mBJ run on K3TaTe4 [I-43m] finished: average electron effective mass = 1.08 m0
DFT (PBEsol) run on Ba5P4 [Cmce], (001) in-plane biaxial strain of +1.5% (remark: doubtful) finished: ⟨ε∞⟩ = 10.05, directionally averaged long-wavelength refractive index = 3.170
r2SCAN meta-GGA run on Sc2HfP2 [Immm] (remark: without LO-TO splitting) finished: highest phonon wavenumber at q = 0 (without LO–TO splitting) = 386 cm-1
DFT (PBEsol) run on Mg3S2Se [Immm] finished: average volume per atom = 18.3 A^3/atom
r2SCAN meta-GGA run on BaNbNiAs2 [I-4m2] finished: (ρλ)_c = 30.77 10⁻¹⁶ Ω m²
DFT (PBEsol) run on Ca3S2Te [P-3m1], -0.75% biaxial strain in the (0001) plane (remark: without LO-TO splitting) finished: highest phonon wavenumber at q = 0 (without LO–TO splitting) = 294 cm-1
HSE06 hybrid DFT run on Z phase (NbCrN) (remark: without LO-TO splitting) finished: highest phonon wavenumber at q = 0 (without LO–TO splitting) = 595 cm-1
r2SCAN+D3(BJ) run on InAl3P2As2 [R3m] finished: ⟨ε∞⟩ = 8.297, directionally averaged long-wavelength refractive index = 2.880, linear birefringence (e-ray index minus o-ray index) = 0.025